{"formula": "a-SiO2 (4.1 OH/nm²)", "case": "N atom (in C4H12NSi; bonded to 2 C and Si; accepting an H bond from O) of the adsorbed product of the step O-H* + SiH2(NEt2)2 → O-SiH2(NEt2)* + HNEt2, surface coverage 0.69 nm⁻²", "xc": "r2SCAN ΔSCF on r2SCAN+rVV10 geometries", "remark": "not checked against measurements; one small patch, and a learned potential made the glass; the surface is metastable, as it has a lower form; the product may have lower forms", "core-level N 1s binding-energy shift (relative to N bonded to 2 C and Si in gaseous SiH2(NEt2)2) [eV]": 0.84, "initial-state part of the N 1s shift (relative to N bonded to 2 C and Si in gaseous SiH2(NEt2)2) [eV]": 1.45, "final-state (screening) part of the N 1s shift (relative to N bonded to 2 C and Si in gaseous SiH2(NEt2)2) [eV]": -0.61}